Simulation summary

| Crystal | Case | Method | Remark | Result |
|---|---|---|---|---|
| Al2O3/SiO2 on Si(001) | O atom (bonded to 1 Si at 1.57 Å and 1 Al at 1.71 Å with an angle of 153°; 0.4 Å into the amorphous Al2O3 from the SiO2/Al2O3 interface nearest the channel's upper face) in a stack | r2SCAN ΔSCF on HSE06 geometries | atoms' shifts narrowly missed their lab check; one small model of the interface; includes this model's interface dipole | O 1s CLS (ref. mean BE inside a-SiO2 on the upper channel surface) -0.44 eV |
| a-InGaZnO4 model prepared by cooling at 270 K/ps | O atom (neighbours Zn at 2.01 Å (which has 4 O), Zn at 2.06 Å (4 O), In at 2.21 Å (5 O), In at 2.22 Å (5 O)), quenched sample no. 8, free of defects | HSE06 ΔSCF on r2SCAN geometries | not checked against measurements; a learned potential made the glass | O 1s core-level shift (CLS) from the mean O binding energy in the pristine film 0.30 eV |
| a-Al2O3-coated a-InGaZn4O7 | O atom (bonded to 1 H at 0.97 Å and 3 Al at 1.98 to 2.10 Å; bonded to the added H; 1.7 Å into the amorphous Al2O3 from the interface) at an O vacancy with added 2 H (charge +4; 0.1 Å into the amorphous InGaZn4O7 from the interface) in a stack | PBEsol ΔSCF on HSE06 geometries | atoms' shifts narrowly missed their lab check; one small model of the interface; includes a wider rearrangement of the stack; the passivant doesn't stay bonded at the defect; includes this model's interface dipole | O 1s BE shift (reference: mean peak position inside the amorphous InGaZn4O7, defect absent) 3.10 eV; initial-state term of the O 1s XPS chemical shift, measured from the mean peak position within the amorphous InGaZn4O7 layer of the model without the defect 1.65 eV; final-state contribution to the O 1s core-level shift relative to the mean line inside defect-free amorphous InGaZn4O7 1.45 eV |
| amorphous indium gallium zinc oxide with an atomic ratio of In:Ga:Zn = 1:1:4 | O atom (neighbours Ga at 1.85 Å (which has 4 O), Zn at 1.99 Å (4 O), Zn at 2.06 Å (4 O), Zn at 2.40 Å (4 O); 2.82 Å from the defect) at an O vacancy (charge 0; the missing O was bonded to 2 Ga and 1 Zn; nearest metals Ga at 1.4 Å, Ga at 1.6 Å, Zn at 1.7 Å, Ga at 3.1 Å and Ga at 3.5 Å) | r2SCAN ΔSCF | not checked against measurements; a learned potential made the glass | O 1s core-level shift (CLS) from the mean O binding energy in the pristine film 0.01 eV |
| amorphous form of Ga2O3 | O atom (neighbours Ga at 1.82 Å (which has 4 O), Ga at 1.91 Å (5 O), Ga at 1.93 Å (5 O); 2.64 Å from the defect) at an O vacancy (charge +2; the missing O was bonded to 3 Ga; nearest metals Ga at 2.6 Å, Ga at 2.8 Å, Ga at 2.8 Å, Ga at 3.0 Å and Ga at 3.2 Å) | LAK ΔSCF on r2SCAN geometries | not checked against measurements; a learned potential made the glass; without the cell's charged background, about 0.2 eV higher per unit of positive charge | O 1s core-level shift (CLS) from the mean O binding energy in the pristine film 0.31 eV |
| clean CoSi2(111) with the surface stacking sequence Si/Co/Si | O atom (bonded to C, and to Si of the surface) of intact adsorbed CF3COOH, coverage 0.91 × 10¹⁴ cm⁻² | RPBE ΔSCF on r2SCAN+rVV10 geometries | not checked against measurements; at best metastable, as a reacted form is lower | O 1s BE shift (after adding the work function of the surface without adsorbates, reference: O attached to C in CF3COOH vapor) -2.41 eV |
| baddeleyite-type HfO2 | Ir(i), charge +3, atom: O with 1 Ir at 2.05 Å and 3 Hf at 2.13 to 2.22 Å, 2.0 Å from the defect | PBEsol ΔSCF on r2SCAN geometries | such values missed their lab check | oxygen 1s core-electron binding energy minus its value at the same site in the defect-free lattice 1.50 eV; O 1s BE shift referenced to the mean over O sites in the pristine host 1.26 eV |
| amorphous indium gallium zinc oxide with an atomic ratio of In:Ga:Zn = 2:2:1 | O atom (neighbours Ga at 1.82 Å (which has 4 O), Ga at 1.88 Å (6 O), Ga at 2.07 Å (5 O); 2.54 Å from the defect) at interstitial H (charge -1; as H on metal; nearest metals Ga at 1.8 Å, In at 2.0 Å, In at 2.7 Å, In at 3.0 Å and Ga at 3.0 Å) | HSE06 ΔSCF on r2SCAN geometries | not checked against measurements; a learned potential made the glass; usually not the lowest form at this charge; without the cell's charged background, about 0.2 eV higher per unit of positive charge | O 1s core-level shift (CLS) from the mean O binding energy in the pristine film -0.08 eV |
| OH/H-terminated Si(100)-(2×1) (one of each per dimer, all OH on the same side of the dimer row) | O atom (bonded to C and Al; accepting an H bond from O) of intact adsorbed AlMe2(OiPr), coverage 0.85 × 10¹⁴ cm⁻² | PBEsol ΔSCF on r2SCAN+rVV10 geometries | not checked against measurements | O 1s XPS chemical shift vs. the O atom bonded to C and Al in gas-phase dimethylaluminium isopropoxide (DMAI) -1.46 eV |
| amorphous indium gallium zinc oxide with an atomic ratio of In:Ga:Zn = 1:3:2 | O atom (neighbours Ga at 1.83 Å (which has 4 O), Ga at 1.87 Å (4 O), Zn at 1.95 Å (3 O); 3.08 Å from the defect) at interstitial H (charge -1; as H on metal; nearest metals Zn at 1.7 Å, Zn at 1.7 Å, Ga at 2.8 Å, Ga at 3.0 Å and Ga at 3.4 Å) | HSE06 ΔSCF on r2SCAN geometries | not checked against measurements; a learned potential made the glass; usually not the lowest form at this charge; without the cell's charged background, about 0.2 eV higher per unit of positive charge | O 1s core-level shift (CLS) from the mean O binding energy in the pristine film 0.26 eV |
| HfO2/SiO2 on (001) Si0.75Ge0.25 coherently strained to silicon | O atom (bonded to 2 Si at 1.61 to 1.63 Å with an angle of 147°; 2.6 Å into the amorphous SiO2 from the Si0.75Ge0.25/SiO2 interface at the channel's lower face) in a stack | HSE06 ΔSCF | atoms' shifts narrowly missed their lab check; one small model of the interface; the alloy is an ordered stand-in | O 1s CLS (ref. mean BE inside a-SiO2 on the upper channel surface) 0.02 eV |
| Al2O3 on Ga-terminated GaAs(001) | O atom (bonded to 3 Al at 1.78 to 1.87 Å; 6.0 Å into the amorphous Al2O3 from the interface) in a stack | PBEsol ΔSCF on HSE06 geometries | atoms' shifts narrowly missed their lab check; one small model of the interface | EB − ⟨EB⟩ for O 1s (average taken inside the amorphous Al2O3) 0.45 eV; initial-state contribution to the O 1s core-level shift relative to the mean line inside the amorphous Al2O3 0.35 eV; final-state term of ΔEB(O 1s) relative to the mean line inside the a-Al2O3 0.10 eV |